Computed values

At the r²SCAN level, an O atom (bonded to 1 In and 2 Ga; 1.66 Å from the defect) at interstitial H (charge -1; as a hydroxyl; nearest metals Zn at 2.4 Å, Ga at 2.4 Å, Ga at 2.5 Å, Ga at 2.6 Å and In at 2.7 Å) in amorphous InGaZnO4 of low density (5.53 g/cm³) (remark: not checked against measurements; a learned potential made the glass; metals trap two of the electrons, and in HSE06 such forms are almost never as stable as charge +1; includes a lasting rearrangement of the glass; without the cell's charged background, about 0.2 eV higher per unit of positive charge; with the core hole its sign may differ) shows an initial-state oxygen 1s core-electron binding energy minus its mean value in the film without defects of 0.50 eV and an O 1s binding energy shift without final-state effects, relative to the same atom in the absence of the defect of -0.03 eV.